At the r²SCAN level, a (100)-oriented surface of Eu₃HgO in Pm3̄m shows a surface energy of 0.6 J/m2.